Task: estimate the PBE+D3(BJ) result for TiF2Br2 (space group Cmmm, orthorhombic).
Answer: average volume per atom 25 Å^3/atom

Task: estimate the PBEsol result for the (101) face of Ba3In2O6 (space group I4/mmm, tetragonal) (12.3-Å-thick slab).
Answer: E_vac − E_CBM 3.5 eV

Q: What does PET-OMat-S (machine-learned potential) give for ordered AlAs0.5P0.5 (space group P4/mmm, tetragonal)?
A: The Debye temperature from elastic constants is 444.2 K.

Task: estimate the TPSS result for a neutral N interstitial in Sc4Ir7Si6 (space group Im-3m) (34-atom cell, from the pure elements) (remark: doubtful: it includes the strain energy of another functional's geometry).
Answer: energy of formation 0.9 eV

Q: What does LDA give for the (110) face of HfTi2 (space group C2/m, monoclinic) (8.8-Å-thick slab)?
A: The work function is 3.8 eV.

Task: estimate the PBE result for Y2InAlO6 (space group R3) (remark: doubtful).
Answer: hole conductivity effective mass (directional harmonic mean) 2.229 m0

Task: estimate the r2SCAN result for the (10-11) face of lonsdaleite (carbon) (space group P63/mmc, hexagonal) (8.7-Å-thick slab passivated with hydrogen).
Answer: E_vac − E_CBM 0.4 eV

Task: estimate the PBEsol+D3(BJ) result for a neutral Te vacancy (site 1 of 6) in a sheet of Bi3SbTe6 (supercell size: 20 atoms).
Answer: E_vac − E_CBM 4.5 eV

Task: estimate the r2SCAN result for the (0001) face of 4H-metallic silver (space group P63/mmc, hexagonal) (7.3-Å-thick slab) (remark: doubtful: it includes the strain energy of another functional's geometry).
Answer: specific surface energy 0.9 J m-2
Experimentally, Ag (Fm-3m) has a mean surface energy of 1.14 J/m² (crystal-vapour).

Task: estimate the PBE result for CsI (space group Fm-3m).
Answer: computed bandgap 3.9 eV
As measured, CsI (Pm-3m) has a band gap of 6.2 eV.

Q: What does LDA give for the (100) face of gamma-aluminum trihydride (8.1-Å-thick slab) (remark: doubtful: it includes the strain energy of another functional's geometry)?
A: The specific surface energy is 0.8 J m-2.

Q: What does WC give for Si-site Ge in C40 tantalum disilicide (space group P6422, hexagonal) (with 16.7% germanium)?
A: The mean density of states in a window of roughly ±0.4 eV centred on EF is 0.301 states/eV per atom.

Q: What does PBEsol give for InGaAlP3 (space group Cm, monoclinic) (remark: doubtful: it includes the strain energy of another functional's geometry)?
A: The excess enthalpy over a mechanical mixture of Imm2 Ga2AlP3 and Imm2 In2AlP3 is 5.826 meV/atom.

Q: What does PBE give for the (110) face of LiAg2Cd (space group Fm-3m, cubic) (11.7-Å-thick slab)?
A: The specific surface energy is 0.7 J m-2.

Task: estimate the PBE result for a neutral F interstitial in t-tellurium (supercell size: 27 atoms).
Answer: maximum host-atom displacement Δr_max 0.319 Å

Q: What does PBE give for ordered InP0.6As0.4 (space group I-4m2, tetragonal)?
A: The average volume per atom is 28 Å^3/atom.

Task: estimate the PBE result for AlIn5P5As (space group P1).
Answer: CBM effective mass 0.06 m0

Task: estimate the optB88-vdW result for a two-dimensional structure of palladium(II) selenite (PdSeO3) (space group P21/m, monoclinic) (2L).
Answer: computed Eg^dir 1.237 eV

Task: estimate the PBEsol result for S-site P in iron diindium tetrasulfide (FeIn2S4) (space group I41/amd, tetragonal) (1/16 substitution).
Answer: lattice parameter a 7.426 Å, cell length c 10.52 Å, average nearest-neighbor distance at the doped site 2.260 Å and volume change per atom 0.263 %

Task: estimate the GFN1-xTB (tight binding) result for a neutral S vacancy (site 6 of 8) in SnW2MoS8 (space group P3m1, trigonal) (supercell size: 36 atoms).
Answer: mean density of states in a window of roughly ±0.4 eV centred on EF 0.162 states/eV per atom

Task: estimate the LAK result for the (11-20) face of ordered Ga0.5Al0.5As0.5Sb0.5 (space group P3m1, trigonal) (4.2-Å-thick slab).
Answer: E_vac − E_CBM 3.6 eV

Q: What does r2SCAN+D4 give for ordered GaTe0.5Se0.5 (space group P-6m2, hexagonal)?
A: The elastic stiffness c33 is 29.15 GPa and the elastic stiffness c44 is 7.87 GPa.

Task: estimate the PBE+D3(BJ) result for Se-site Bi (site 1 of 3) in ordered W0.5Mo0.5Se1.5Te0.5 (space group P3m1, trigonal) (1/12 substitution).
Answer: lattice parameter a 3.342 Å, cell length c 13.12 Å, doped-site bond distance d_avg, averaged over the 3 nearest neighbours 2.866 Å and volume change per atom 1.471 %

Task: estimate the HSE06@PBE result for rock salt magnesium monosulfide (space group Fm-3m, cubic).
Answer: computed bandgap 3.9 eV